compound	space group	case	theory	result
triclinic CuGaGeSiAs2P2	P1, no. 1	-	HSE06	formation energy -0.24 eV/atom
In18O19	Imm2	temperature: 900, bands: hse06, carriers: electrons, doping: 19	strained cells' stresses (r²SCAN)	longitudinal elastic stiffness given to AMSET 124 GPa
Rh2P	Fm-3m	-	r²SCAN	formation energy -0.84 eV/atom
trigonal BeB23As23Te	P3m1, no. 156	-	r²SCAN+rVV10	ρ_calc 5.25 g/cm3; energy relative to the most stable decomposition products 53 meV per atom; atomisation energy per atom 4.70 eV/atom